Computed values

Formula & Space group & Method & Remark & Result \\
\hline
cubic HfO2 & #225 & DFT (PBEsol) & - & lowest zone-center optical phonon frequency (negative if imaginary) 248.2 cm⁻¹ \\
C1 N1 Nb2 & #65 & DFT (PBEsol) & - & N(E) within ~0.4 eV of E_F 0.397 states/eV per atom \\
Fe1 Ni2 Pt1 & #216 & DFT (PBEsol) & doubtful: a missing or small moment may come from starting with too little spin, or none & a-axis lattice constant 5.724 angstrom; mass density 13.04 g/cm³; ⟨d_NN⟩ 2.479 angstrom \\
B4 Fe1 Ni1 W4 & #12 & SevenNet-l3i5 (machine-learned potential) & - & average volume per atom 10.4 Å³ per atom \\